formula, space group, case, functional, ionization potential [eV]
Tl3VSe4, Pnma, (010) surface, DFT-r2SCAN, 5.34